[SevenNet-l3i5 (machine-learned potential)] KCaZrBiO6 (space group #216), at the lattice parameters of KCaZrNbO6 (remark: without LO-TO splitting): top optical phonon = 888 cm⁻¹
[PET-OMAD-S (machine-learned potential)] Ga3PBiSb (space group #156) (remark: without LO-TO splitting): top optical phonon = 323 cm⁻¹
[PET-MAD-S 1.6 (machine-learned potential)] Au4NI (space group I-4m2) (remark: without LO-TO splitting): top optical phonon = 504 cm⁻¹
[rev-vdW-DF2] HfSSe (space group P2/m), +3% biaxial strain in the (100) plane, other dimensions held (remark: without LO-TO splitting): top optical phonon = 296 cm⁻¹